DFT results

r²SCAN gives Ta₆InSb in Pm3̄, cubic a Ta 5d projected DOS at the Fermi level (states/eV per Ta atom) of 1.40, an In 5s projected DOS at the Fermi level (states/eV per In atom) of 0.025, an In 5p projected DOS at the Fermi level (states/eV per In atom) of 0.33, a Sb 5s projected DOS at the Fermi level (states/eV per Sb atom) of 0.021 and a Sb 5p projected DOS at the Fermi level (states/eV per Sb atom) of 0.16.

r²SCAN gives HfCu₄Sn in F4̄3m, cubic a Hf 5d projected DOS at the Fermi level (states/eV per Hf atom) of 1.94, a Cu 3d projected DOS at the Fermi level (states/eV per Cu atom) of 0.18, a Sn 5s projected DOS at the Fermi level (states/eV per Sn atom) of 0.11 and a Sn 5p projected DOS at the Fermi level (states/eV per Sn atom) of 0.30.

r2SCAN+rVV10 predicts that InZrSe₂ in C2/m, monoclinic has an In 5s projected DOS at the Fermi level (states/eV per In atom) of 0.089, an In 5p projected DOS at the Fermi level (states/eV per In atom) of 0.66, a Zr 4d projected DOS at the Fermi level (states/eV per Zr atom) of 0.88 and a Se 4p projected DOS at the Fermi level (states/eV per Se atom) of 0.11.

r²SCAN gives Y₃In₄Ge in I4/mcm, tetragonal an Y 4d projected DOS at the Fermi level (states/eV per Y atom) of 0.60, an In 5s projected DOS at the Fermi level (states/eV per In atom) of 0.031, an In 5p projected DOS at the Fermi level (states/eV per In atom) of 0.27, a Ge 4s projected DOS at the Fermi level (states/eV per Ge atom) of 0.010 and a Ge 4p projected DOS at the Fermi level (states/eV per Ge atom) of 0.63.

r²SCAN gives Y₂NiSi in P2₁/m, monoclinic an Y 4d projected DOS at the Fermi level (states/eV per Y atom) of 0.36, a Ni 3d projected DOS at the Fermi level (states/eV per Ni atom) of 0.21 and a Si 3p projected DOS at the Fermi level (states/eV per Si atom) of 0.25.

r²SCAN predicts that CaRh3SnSi in P-6m2 has a Ca 3d projected DOS at the Fermi level (states/eV per Ca atom) of 0.11, a Rh 4d projected DOS at the Fermi level (states/eV per Rh atom) of 0.35, a Sn 5s projected DOS at the Fermi level (states/eV per Sn atom) of 0.022, a Sn 5p projected DOS at the Fermi level (states/eV per Sn atom) of 0.24 and a Si 3p projected DOS at the Fermi level (states/eV per Si atom) of 0.20.

r²SCAN gives Cu3FeS4 in I-42m a Cu 3d projected DOS at the Fermi level (states/eV per Cu atom) of 0.47, a Fe 3d projected DOS at the Fermi level (states/eV per Fe atom) of 0.16 and a S 3p projected DOS at the Fermi level (states/eV per S atom) of 0.51.

r²SCAN gives YGaSn₂ in I4/mmm, tetragonal an Y 4d projected DOS at the Fermi level (states/eV per Y atom) of 0.36, a Ga 4s projected DOS at the Fermi level (states/eV per Ga atom) of 0.040, a Ga 4p projected DOS at the Fermi level (states/eV per Ga atom) of 0.22, a Sn 5s projected DOS at the Fermi level (states/eV per Sn atom) of 0.070 and a Sn 5p projected DOS at the Fermi level (states/eV per Sn atom) of 0.20.

r²SCAN gives CaLa₄Pt₄ in I4/m, tetragonal a Ca 3d projected DOS at the Fermi level (states/eV per Ca atom) of 0.40, a La 5d projected DOS at the Fermi level (states/eV per La atom) of 0.80, a La 4f projected DOS at the Fermi level (states/eV per La atom) of 0.10 and a Pt 5d projected DOS at the Fermi level (states/eV per Pt atom) of 0.068.

r²SCAN predicts that LaCo₂AlC in Cmcm, orthorhombic has a La 5d projected DOS at the Fermi level (states/eV per La atom) of 0.38, a La 4f projected DOS at the Fermi level (states/eV per La atom) of 0.053, a Co 3d projected DOS at the Fermi level (states/eV per Co atom) of 0.84, an Al 3p projected DOS at the Fermi level (states/eV per Al atom) of 0.26 and a C 2p projected DOS at the Fermi level (states/eV per C atom) of 0.23.

r²SCAN predicts that AgAl in P2₁/m, monoclinic has an Ag 4d projected DOS at the Fermi level (states/eV per Ag atom) of 0.041 and an Al 3p projected DOS at the Fermi level (states/eV per Al atom) of 0.24.

r²SCAN gives hcp Pb in P63/mmc a Pb 6s projected DOS at the Fermi level (states/eV per Pb atom) of 0.057 and a Pb 6p projected DOS at the Fermi level (states/eV per Pb atom) of 0.45.

r²SCAN gives Mg₁₄GaSn in P4/mmm, tetragonal a Ga 4s projected DOS at the Fermi level (states/eV per Ga atom) of 0.047, a Ga 4p projected DOS at the Fermi level (states/eV per Ga atom) of 0.52, a Sn 5s projected DOS at the Fermi level (states/eV per Sn atom) of 0.033 and a Sn 5p projected DOS at the Fermi level (states/eV per Sn atom) of 0.44.

r²SCAN predicts that LaNiCuGa₂ in P4/nmm, tetragonal has a La 5d projected DOS at the Fermi level (states/eV per La atom) of 1.07, a La 4f projected DOS at the Fermi level (states/eV per La atom) of 0.087, a Ni 3d projected DOS at the Fermi level (states/eV per Ni atom) of 0.77, a Cu 3d projected DOS at the Fermi level (states/eV per Cu atom) of 0.14, a Ga 4s projected DOS at the Fermi level (states/eV per Ga atom) of 0.050 and a Ga 4p projected DOS at the Fermi level (states/eV per Ga atom) of 0.68.

r²SCAN gives Zr₃NbRh₂ in P4/mmm, tetragonal a Zr 4d projected DOS at the Fermi level (states/eV per Zr atom) of 0.54, a Nb 4d projected DOS at the Fermi level (states/eV per Nb atom) of 1.20 and a Rh 4d projected DOS at the Fermi level (states/eV per Rh atom) of 0.35.

r²SCAN gives Y₅Ru₄Si₁₄ in P2₁/c, monoclinic an Y 4d projected DOS at the Fermi level (states/eV per Y atom) of 0.45, a Ru 4d projected DOS at the Fermi level (states/eV per Ru atom) of 0.45 and a Si 3p projected DOS at the Fermi level (states/eV per Si atom) of 0.20.

r²SCAN gives Ca₂Ni₇P₄ in Pmn2₁, orthorhombic a Ca 3d projected DOS at the Fermi level (states/eV per Ca atom) of 0.28, a Ni 3d projected DOS at the Fermi level (states/eV per Ni atom) of 0.65 and a P 3p projected DOS at the Fermi level (states/eV per P atom) of 0.38.

r²SCAN predicts that Y₂ScAu₆ in C2/m, monoclinic has an Y 4d projected DOS at the Fermi level (states/eV per Y atom) of 0.87, a Sc 3d projected DOS at the Fermi level (states/eV per Sc atom) of 0.75 and an Au 5d projected DOS at the Fermi level (states/eV per Au atom) of 0.059.

r²SCAN gives Pt₃AgB in C2/m, monoclinic a Pt 5d projected DOS at the Fermi level (states/eV per Pt atom) of 0.35, an Ag 4d projected DOS at the Fermi level (states/eV per Ag atom) of 0.055 and a B 2p projected DOS at the Fermi level (states/eV per B atom) of 0.16.

r²SCAN gives Ba₂InGa₄Ge₃ in P4̄m2, tetragonal a Ge 4p projected DOS at the Fermi level (states/eV per Ge atom) of 0.17.

r²SCAN predicts that YRh₂B in P6₂22, hexagonal has an Y 4d projected DOS at the Fermi level (states/eV per Y atom) of 0.54, a Rh 4d projected DOS at the Fermi level (states/eV per Rh atom) of 0.42 and a B 2p projected DOS at the Fermi level (states/eV per B atom) of 0.33.

r²SCAN gives Ti₂MnCoIr₂Ga₂ in P4̄m2, tetragonal a Ti 3d projected DOS at the Fermi level (states/eV per Ti atom) of 0.41, a Mn 3d projected DOS at the Fermi level (states/eV per Mn atom) of 0.60, a Co 3d projected DOS at the Fermi level (states/eV per Co atom) of 0.16, an Ir 5d projected DOS at the Fermi level (states/eV per Ir atom) of 0.18, a Ga 4s projected DOS at the Fermi level (states/eV per Ga atom) of 0.016 and a Ga 4p projected DOS at the Fermi level (states/eV per Ga atom) of 0.13.

r²SCAN gives YPd2Bi in Pmmn an Y 4d projected DOS at the Fermi level (states/eV per Y atom) of 0.30, a Pd 4d projected DOS at the Fermi level (states/eV per Pd atom) of 0.078, a Bi 6s projected DOS at the Fermi level (states/eV per Bi atom) of 0.023 and a Bi 6p projected DOS at the Fermi level (states/eV per Bi atom) of 0.10.

r²SCAN predicts that V₄FeNi₁₅ in P4/mmm, tetragonal has a V 3d projected DOS at the Fermi level (states/eV per V atom) of 2.04, a Fe 3d projected DOS at the Fermi level (states/eV per Fe atom) of 0.27 and a Ni 3d projected DOS at the Fermi level (states/eV per Ni atom) of 0.50.

r²SCAN gives ScPdCuAl in F4̄3m, cubic a Sc 3d projected DOS at the Fermi level (states/eV per Sc atom) of 0.81, a Pd 4d projected DOS at the Fermi level (states/eV per Pd atom) of 0.24, a Cu 3d projected DOS at the Fermi level (states/eV per Cu atom) of 0.15 and an Al 3p projected DOS at the Fermi level (states/eV per Al atom) of 0.49.

r²SCAN gives V₃CoNi₄ in I4/mmm, tetragonal a V 3d projected DOS at the Fermi level (states/eV per V atom) of 0.86, a Co 3d projected DOS at the Fermi level (states/eV per Co atom) of 0.47 and a Ni 3d projected DOS at the Fermi level (states/eV per Ni atom) of 0.40.

r²SCAN predicts that Ca₅Pt₃ in P6₃/mcm, hexagonal has a Ca 3d projected DOS at the Fermi level (states/eV per Ca atom) of 0.20 and a Pt 5d projected DOS at the Fermi level (states/eV per Pt atom) of 0.062.

r2SCAN+rVV10 gives Ge₂AsTe₆ in C2/c, monoclinic a Ge 4s projected DOS at the Fermi level (states/eV per Ge atom) of 0.18, a Ge 4p projected DOS at the Fermi level (states/eV per Ge atom) of 0.098, an As 4s projected DOS at the Fermi level (states/eV per As atom) of 0.084, an As 4p projected DOS at the Fermi level (states/eV per As atom) of 0.11, a Te 5s projected DOS at the Fermi level (states/eV per Te atom) of 0.011 and a Te 5p projected DOS at the Fermi level (states/eV per Te atom) of 0.48.

r²SCAN predicts that ScNiRhPd in Pmmm, orthorhombic has a Sc 3d projected DOS at the Fermi level (states/eV per Sc atom) of 0.38, a Ni 3d projected DOS at the Fermi level (states/eV per Ni atom) of 0.79, a Rh 4d projected DOS at the Fermi level (states/eV per Rh atom) of 0.65 and a Pd 4d projected DOS at the Fermi level (states/eV per Pd atom) of 0.23.

r²SCAN predicts that Heusler Rh2MnSn in Fm-3m has a Rh 4d projected DOS at the Fermi level (states/eV per Rh atom) of 0.32, a Mn 3d projected DOS at the Fermi level (states/eV per Mn atom) of 0.099, a Sn 5s projected DOS at the Fermi level (states/eV per Sn atom) of 0.024 and a Sn 5p projected DOS at the Fermi level (states/eV per Sn atom) of 0.24.

r²SCAN predicts that RhZn in C2/m, monoclinic has a Rh 4d projected DOS at the Fermi level (states/eV per Rh atom) of 0.53 and a Zn 3d projected DOS at the Fermi level (states/eV per Zn atom) of 0.012.

r²SCAN predicts that Au₆Ga₂Sb in C2/m, monoclinic has an Au 5d projected DOS at the Fermi level (states/eV per Au atom) of 0.093, a Ga 4s projected DOS at the Fermi level (states/eV per Ga atom) of 0.16, a Ga 4p projected DOS at the Fermi level (states/eV per Ga atom) of 0.23, a Sb 5s projected DOS at the Fermi level (states/eV per Sb atom) of 0.058 and a Sb 5p projected DOS at the Fermi level (states/eV per Sb atom) of 0.52.